Simulation summary

With r2SCAN+rVV10, we obtain for a shorted BaTiO₃ FeCAP (P4mm phase, (001) orientation) with RuO₂-terminated SrRuO₃(001) on both sides (17 cation planes thick, ending in BaO, cubic perovskite SrRuO3 strained to fit the film, abrupt single-domain model, with La in place of all the outermost cations at its top interface, polarized away from the top interface, planes counted from the interface that the polarization points away from) (remark: not checked against measurements) an out-of-plane polar shift between the cation and anion sublattices at cation layer 7 of 0.11 Å, an out-of-plane polar shift between the cation and anion sublattices at cation layer 8 of 0.13 Å, an out-of-plane polar shift between the cation and anion sublattices at cation layer 9 of 0.11 Å, an out-of-plane polar shift between the cation and anion sublattices at cation layer 10 of 0.13 Å, an out-of-plane polar shift between the cation and anion sublattices at cation layer 11 of 0.11 Å and an out-of-plane polar shift between the cation and anion sublattices at cation layer 12 of 0.13 Å.